Calculated properties

Calculations on a Ta substitutional on Hf (TaHf) (15-fold site) in Hf2Ni12P7 (P-6, no. 174) (1 in every 4 substituted) with HSE06 yield an average DOS within approximately ±0.4 eV of the Fermi level of 0.232 states/eV per atom.
Calculations on Sc2ZrNiCu2Ga3 (Amm2, no. 38) with PBEsol yield an incompressibility of 123 GPa.
With r2SCAN, we obtain for Zr3PdAu2Zn3 (P-62m, no. 189) (remark: doubtful: it includes the strain energy of another functional's geometry) an E_form of -0.54 eV per atom.
With r2SCAN, we obtain for RuCu3Al6 (P3m1, no. 156) a lattice parameter along the a axis of 4.124 Å and a cell length c of 10.09 Å.
With HSE12, we obtain for a V2W(10-10) slab (P63/mmc, no. 194) (12.7 Å thick film) a theoretical bandgap of 0.00 eV.
Calculations on MnRuBi3P (Pm) with vdW-DF-cx (remark: not the ground state) yield a theoretical bandgap of 0.00 eV.
With PBEsol, we obtain for InGa6P7 (R3) a static dielectric constant ε_0 of 13.0.
Calculations on a MgCd2STe2(11-20) slab (P3m1, no. 156) (4.4 Å thick film) with r2SCAN+D4 yield a surface energy per unit area of 0.33 J m⁻².
With HSE06, we obtain for a Ba2CaReO6(100) slab (I4/m, no. 87) (8.8 Å thick film) (remark: doubtful: it includes the strain energy of another functional's geometry) a surface energy per unit area of 0.91 J m⁻².
Calculations on the (100) surface of In2AlAs3 (C2) (6.3 Å film) with HSE06 yield an electron affinity (EA) of 4.53 eV.
With r2SCAN, we obtain for the (100) surface of BaMgY2O5 (Immm) (7.5 Å film) an electron affinity (EA) of 1.26 eV.
With PET-MAD-S 1.6+D3(BJ) (machine-learned potential), we obtain for a N substitutional on S (NS) (site 1 of 3) in Sc2Sb2S3Se3 (R3m, no. 160) (1 in every 12 substituted) a substitution energy E_sub of 2.25 eV.
Calculations on an Au8Sn(001) slab (I4/mmm, no. 139) (8.2 Å thick film) with PET-OMat-S (machine-learned potential) yield a surface energy per unit area of 0.72 J m⁻².
Calculations on a S substitutional on P (SP) (site 1 of 2) in hexagonal ZrP (1 in every 16 substituted) with r2SCAN yield an average DOS within approximately ±0.4 eV of the Fermi level of 0.316 states/eV per atom.
Calculations on YNbAsO (P4/nmm, no. 129) with r2SCAN yield a lattice parameter along the a axis of 3.956 Å and a cell length c of 9.024 Å.
With r2SCAN, we obtain for a neutral Pd vacancy in Rh4PdAl5 (P4/mmm) (40-atom cell) an average outward movement of the atoms coordinating the defect site of -0.040 Å and a maximum atomic displacement in the host lattice of 0.068 Å.